PbCdSSe in R3m, #160 | r²SCAN | a-axis lattice constant: 4.042 Å | lattice parameter c: 21.05 Å | density: 7.202 g cm⁻³ | mean nearest-neighbor separation: 2.830 Å | shortest interatomic contact: 2.688 Å